When cubic MgZr3C in Pm-3m is calculated with PET-MAD-S 1.6 (machine-learned potential), the aggregate compressional wave velocity V_P is 6.449 km s⁻¹, the transverse acoustic velocity v_T in polycrystalline form is 3.820 km s⁻¹ and the Debye temperature (elastic) is 469.3 K.